* DyPS4 (space group I41/acd), Mg_Dy, Wyckoff position 8a (0, 0.25, 0.38): r²SCAN with HSE06 band edges N$_{unpaired}$ (excluding 4f, q = +1) 0.00, N$_{unpaired}$ (excluding 4f, q = 0) 1, N$_{unpaired}$ (excluding 4f, q = -1) 0.00
* monoclinic Ga$_{2}$O$_{3}$, Fe replacing Ga complexed with S replacing O (FeGa–SO): DFT (r2SCAN) (remark: Fe_Ga–S_O(+4) may not be converged) (4+/2+) CTL above the VBM 0.30 eV
* Sr$_{3}$NiRhO$_{6}$ (space group R-3c): r²SCAN+U distance between the nearest rhodium and oxygen atoms 2.00 Å, distance between the nearest nickel and oxygen atoms 2.17 Å, distance between the nearest strontium and oxygen atoms 2.48 Å
* ordered AgCd$_{0.5}$Zn$_{1.5}$GaS$_{4}$ (space group P1), antisite Cd on the Zn sublattice (CdZn), lattice site 1a (0.49 0.83 0.76), growth environment most favourable for its incorporation: r²SCAN with HSE06 band edges ΔE$_{f}$(q = 0) with the Fermi energy at the VBM -0.02 eV
* 1T-HfTe2 (space group P-3m1): r²SCAN+rVV10 atomic volume 31 Å3/atom
* half-Heusler HfIrSb, (100) facet, terminated by a half layer of Ir over HfSb, from the bulk band edges: hybrid DFT (HSE06) VBM depth below vacuum 4.6 eV
* SrAg$_{2}$GeF$_{8}$ (space group P2/m), (001) facet, terminated by F over 2 Ag, from the bulk band edges: DFT (r2SCAN) electron affinity (EA) 3.0 eV
* Tl$_{3}$BiCl$_{6}$ (space group P4$_{2}$/m), (101) facet, terminated by a half layer of Tl over Cl and Tl: r²SCAN+rVV10 surface energy σ 0.2 J m⁻²
* CaMg$_{2}$N$_{2}$ (space group P-3m1), Al replacing Mg (AlMg): hybrid DFT (HSE06) (+/0) CTL above the VBM 3.24 eV, donor ionization energy (+/0) 0.01 eV
* Ag2B2Se3S (space group C2), (210) surface, ending in Se over AgB2Se, from the bulk band edges: DFT (r2SCAN) VBM depth below vacuum 5.7 eV
* Ca$_{2}$MnPt$_{3}$Ge$_{4}$ (space group P-4m2), (001) facet, terminated by Ca over Ge and, on the other side, terminated by Pt over 2 Ge: DFT (r2SCAN) average surface formation energy 1.30 J m⁻², mean tensile surface stress averaged over in-plane directions 0.3 N/m
* LaPtGa (space group Pnma): DFT (r2SCAN) heat of formation -1.1 eV per atom